mBJ gives tetragonal MgCaRb$_{2}$Sb$_{2}$ (#115) a m$_{e}$* of 0.25 m_0.